First-principles data

r2SCAN meta-GGA run on RuSbAs (Pmn21) finished: ion-clamped dielectric constant = 21.6, lattice contribution to the static dielectric constant = 12.7, refractive index (RI) = 4.64, Δn = 0.875, reflectivity below the band gap = 0.417, αel = 12.0 Å³ per formula unit
r2SCAN with spin–orbit coupling run on BaMg₂Bi₂ (P-3m1), free holes (remark: The undoped crystal's own electrons and holes change the coefficient by 10 μV/K or more up to 10¹⁸ per cm³ at 600 K and up to 10¹⁹ at 900 K, and the second set's often at heavier doping and lower temperature too. Those values hang on the gap, and on giving electrons and holes the same relaxation time. r2SCAN usually makes a gap too narrow. HSE06 gives these bands a gap of 0.50 eV) finished: absolute Seebeck coefficient S(T = 900 K) at doping level N = 1e+18 cm⁻³ = 32 μV/K, absolute Seebeck coefficient S(T = 900 K) at doping level N = 1e+19 cm⁻³ = 266 μV/K, absolute Seebeck coefficient S(T = 900 K) at doping level N = 1e+20 cm⁻³ = 170 μV/K
HSE06 with spin–orbit coupling run on RbCd(CO₃)F (P-6c2), free holes (remark: The holes are so heavy that they may hop rather than move in bands, which the calculation assumes) finished: max. power factor/τ (T = 300 K) = 23 ×10¹⁰ W/(m K² s), max. power factor/τ (T = 600 K) = 24 ×10¹⁰ W/(m K² s), max. power factor/τ (T = 900 K) = 23 ×10¹⁰ W/(m K² s)
HSE06 hybrid DFT run on KNdTe₂ (R-3m), free holes finished: max. power factor/τ (T = 300 K) = 8.3 ×10¹⁰ W/(m K² s), max. power factor/τ (T = 600 K) = 21 ×10¹⁰ W/(m K² s), max. power factor/τ (T = 900 K) = 35 ×10¹⁰ W/(m K² s)
r2SCAN meta-GGA run on WRh₃ (P6₃/mmc) finished: W c-axis RMS displacement at 298 K = 0.052 angstrom, root-mean-square displacement of tungsten perpendicular to the c axis at 298 K = 0.052 angstrom, Rh c-axis RMS displacement at 298 K = 0.055 angstrom, root-mean-square displacement of rhodium perpendicular to the c axis at 298 K = 0.054 angstrom
r2SCAN meta-GGA run on BaC2O2N2 (R-3c), at 600 K finished: lattice thermal conductivity (kL) = 0.89 W/(m K), lattice thermal conductivity without isotope scattering = 0.89 W/(m K), phonon thermal conductivity for a grain size of 100 nm = 0.83 W/(m K), phononic thermal diffusivity = 0.38 mm²/s, CV/V = 2.31 MJ/(m³ K), heat-capacity-weighted relative anharmonic linewidth (% of phonon frequency) = 7.6
r2SCAN meta-GGA run on TiTaN₂ (P4/mmm), Ta 4f, reference: tantalum, in space group 229 finished: binding energy relative to the Fermi level = 23.93 eV, chemical shift of the core level = 2.33 eV, initial-state term of the binding energy shift ΔEB = 2.41 eV, core-hole screening contribution to the binding energy shift = -0.08 eV
r2SCAN meta-GGA run on MgAs₂ (I4₁22), absolute temperature 600 K finished: lattice thermal conductivity (kL) = 3.3 W/(m K), lattice thermal conductivity without isotope scattering = 3.4 W/(m K), phonon thermal conductivity for a grain size of 100 nm = 2.4 W/(m K), phononic thermal diffusivity = 2.0 mm²/s, CV/V = 1.68 MJ/(m³ K), heat-capacity-weighted relative anharmonic linewidth (% of phonon frequency) = 2.0
HSE06 with spin–orbit coupling run on LuCuO2 (R-3m), holes finished: absolute Seebeck coefficient S(T = 300 K) at doping level N = 1e+18 cm⁻³ = 771 μV/K, absolute Seebeck coefficient S(T = 300 K) at doping level N = 1e+19 cm⁻³ = 572 μV/K, absolute Seebeck coefficient S(T = 300 K) at doping level N = 1e+20 cm⁻³ = 374 μV/K, absolute Seebeck coefficient S(T = 300 K) at doping level N = 1e+21 cm⁻³ = 179 μV/K
r2SCAN meta-GGA run on Sc2InS (R-3m) finished: room-temperature resistivity = 29.0 uOhm cm
r2SCAN meta-GGA run on CoV₂S₄ (C2/m) finished: root mean square displacement (RMSD) of S along the crystallographic a axis at 298 K = 0.076 angstrom, square root of the b-axis mean-square displacement of S at 298 K = 0.075 angstrom, S c-axis RMS displacement at 298 K = 0.071 angstrom
r2SCAN and r2SCAN+rVV10 run on InSiTe (R-3m) finished: static dielectric constant κ = 11.1
r2SCAN with spin–orbit coupling run on ordered InAs₀.₂₅P₀.₇₅ (Amm2), n-type carriers finished: (PF/τ)_max (900 K, abs(S) ≥ 100 μV/K) = 4.8 ×10¹⁰ W/(m K² s)
r2SCAN meta-GGA run on vanadium monosulfide (VS) (P6₃/mmc) finished: specific heat capacity at 300 K = 0.539 J g⁻¹ K⁻¹
r2SCAN meta-GGA run on glaserite-type K₃YV₂O₈ finished: ion-clamped dielectric constant = 3.15, refractive index (RI) = 1.77, Δn = 0.009, reflectivity below the band gap = 0.078, αel = 22.7 Å³ per formula unit, frequency of the highest polar LO mode = 1011 cm-1
r2SCAN meta-GGA run on MnV₂Se₄ (C2/m) finished: per-axis rms displacement of Mn atoms from equilibrium at 298 K = 0.101 angstrom, per-axis rms displacement of V atoms from equilibrium at 298 K = 0.080 angstrom, per-axis rms displacement of Se atoms from equilibrium at 298 K = 0.082 angstrom
r2SCAN with spin–orbit coupling run on α-zinc pyrovanadate (C2/c), n-type carriers finished: absolute Seebeck coefficient S(T = 600 K) at doping level N = 1e+18 cm⁻³ = -753 μV/K, absolute Seebeck coefficient S(T = 600 K) at doping level N = 1e+19 cm⁻³ = -554 μV/K, absolute Seebeck coefficient S(T = 600 K) at doping level N = 1e+20 cm⁻³ = -356 μV/K, absolute Seebeck coefficient S(T = 600 K) at doping level N = 1e+21 cm⁻³ = -156 μV/K
r2SCAN with spin–orbit coupling run on NH4BAsO4F (Cc), electrons finished: max. power factor/τ (T = 300 K) = 3.3 ×10¹⁰ W/(m K² s), max. power factor/τ (T = 600 K) = 9.0 ×10¹⁰ W/(m K² s), max. power factor/τ (T = 900 K) = 15 ×10¹⁰ W/(m K² s)
r2SCAN+U run on Sm₂MnTiO₆ (P2₁/c), absolute temperature 300 K finished: lattice thermal conductivity (kL) = 3.8 W/(m K), lattice thermal conductivity without isotope scattering = 3.9 W/(m K), phonon thermal conductivity for a grain size of 100 nm = 2.6 W/(m K), phononic thermal diffusivity = 1.4 mm²/s, CV/V = 2.74 MJ/(m³ K), heat-capacity-weighted relative anharmonic linewidth (% of phonon frequency) = 3.2
r2SCAN meta-GGA run on ordered Ba₀.₅Sr₁.₅Ge (Pmc2₁), absolute temperature 600 K finished: single-grain lattice thermal conductivity κl (a axis, 100 nm grain) = 0.51 W/(m K), κL along b in a single 100 nm grain = 0.53 W/(m K), intragrain lattice thermal conductivity along c for a grain size of 100 nm = 0.47 W/(m K)
r2SCAN meta-GGA run on La₃AsO₃ (C2/m) (remark: without LO-TO splitting) finished: highest phonon wavenumber at q = 0 (without LO–TO splitting) = 487 cm-1
r2SCAN meta-GGA run on CaZrTeO₆ (P-31c) finished: vibrational frequency with the highest IR intensity = 439 cm-1, maximum IR mode intensity = 2290 km/mol, summed IR intensity ΣI_IR = 7179 km/mol, frequency of the highest polar LO mode = 731 cm-1
r2SCAN meta-GGA run on imiterite (Ag₂HgS₂) (P2₁/c) finished: static dielectric constant κ = 15.9
r2SCAN with spin–orbit coupling run on YAgF₄ (P4/mmm), n-type carriers finished: absolute Seebeck coefficient S(T = 300 K) at doping level N = 1e+18 cm⁻³ = -423 μV/K, absolute Seebeck coefficient S(T = 300 K) at doping level N = 1e+19 cm⁻³ = -230 μV/K, absolute Seebeck coefficient S(T = 300 K) at doping level N = 1e+20 cm⁻³ = -78 μV/K